Calculated properties

DD-r2SCAN run on beta-Ga2O3 (C2/m), N on O's site next to a vacancy of O, on the O site with 4 Ga neighbours at a mean 2.01 Å and the O site with 3 Ga neighbours at a mean 1.87 Å, net spin 1 μB at charge 0 and 0 μB at charge -1, in a metastable form at charge 0 (remark: one charge is never the lowest (negative U); such values missed their lab check) finished: vertical emission energy if radiative (electron capture at charge 0) = 0.96 eV, vertical photoionization energy (electron release from charge -1) = 3.78 eV
DD-r2SCAN run on tetragonal GeO2, Ru_Ge, net magnetization 2 μB (q = 0), 1 μB (q = -1) (remark: such values missed their lab check) finished: vertical emission energy if radiative (electron capture at charge 0) = 0.76 eV, vertical photoionization energy (electron release from charge -1) = 2.32 eV, vertical emission energy if radiative (hole capture at charge -1) = 2.68 eV, vertical photoionization energy (hole release from charge 0) = 4.24 eV
DD-r2SCAN run on MgO, Re_Mg, net magnetization 2 μB (q = +1), 1 μB (q = 0) (remark: such values missed their lab check) finished: vertical emission energy if radiative (electron capture at charge +1) = 1.57 eV, vertical photoionization energy (electron release from charge 0) = 4.13 eV, vertical emission energy if radiative (hole capture at charge 0) = 4.49 eV, vertical photoionization energy (hole release from charge +1) = 7.05 eV
HSE run on GaN, S_N–V_Ga complex, net magnetization 2 μB (q = 0), 1 μB (q = -1) (remark: such energies were too low in their lab check) finished: vertical emission energy if radiative (electron capture at charge 0) = 1.07 eV, vertical photoionization energy (electron release from charge -1) = 2.29 eV, vertical emission energy if radiative (hole capture at charge -1) = 0.93 eV, vertical photoionization energy (hole release from charge 0) = 2.14 eV
HSE run on β-Si3N4, Ge_Si–P_Si complex, net magnetization 0 μB (q = +1), 1 μB (q = 0) (remark: one charge is never the lowest (negative U); such energies were too low in their lab check) finished: vertical emission energy if radiative (electron capture at charge +1) = 0.15 eV, vertical photoionization energy (electron release from charge 0) = 2.73 eV, vertical emission energy if radiative (hole capture at charge 0) = 3.04 eV, vertical photoionization energy (hole release from charge +1) = 5.62 eV
r²SCAN run on baddeleyite (ZrO2), Mn_Zr, net magnetization 4 μB (q = -1), 5 μB (q = -2) (remark: the host also self-traps holes; such energies were too low in their lab check) finished: vertical emission energy if radiative (hole capture at charge -2) = 1.16 eV, vertical photoionization energy (hole release from charge -1) = 3.75 eV
r²SCAN run on InGaZnO4 (P2/m), Sn on Ga's site next to a vacancy of In, with its cations ordered, on the In site with 6 O neighbours at a mean 2.19 Å, net spin 2 μB at charge 0 and 1 μB at charge -1 (remark: one charge is never the lowest (negative U); the same atoms are lower as another defect; such energies were too low in their lab check) finished: vertical emission energy if radiative (electron capture at charge 0) = 1.17 eV, vertical photoionization energy (hole release from charge 0) = 0.62 eV
DD-r2SCAN run on Si, Zn_Si–Zn_Si complex, net magnetization 1 μB (q = -1), 0 μB (q = -2) (remark: such values missed their lab check) finished: vertical emission energy if radiative (electron capture at charge -1) = 0.52 eV, vertical photoionization energy (electron release from charge -2) = 0.61 eV, vertical emission energy if radiative (hole capture at charge -2) = 0.54 eV, vertical photoionization energy (hole release from charge -1) = 0.63 eV